Simulation summary

With rev-vdW-DF2, we obtain for an ordered monolayer of the phosphonic acid C12H27O3P (R-PO(OH)2 → RPO3* + H2, R = dodecyl) on bare Ir(111) (5.24 molecules per nm², 1 per cell) a number of gauche dihedrals in the tail chains of 0 per cell, an average number of bonds to the surface of 3 per molecule and an avg. bond length, adsorbate O to substrate Ir of 2.06 Å.

Calculations on an ordered monolayer of the carboxylic acid C19H38O2 (R-COOH → RCOO* + ½ H2, R = octadecyl) on bare Cu(110) (4.46 molecules per nm², 2 per cell) with rev-vdW-DF2 yield a number of gauche dihedrals in the tail chains of 0 per cell, an average number of bonds to the surface of 2 per molecule and an avg. bond length, adsorbate O to substrate Cu of 1.94 Å.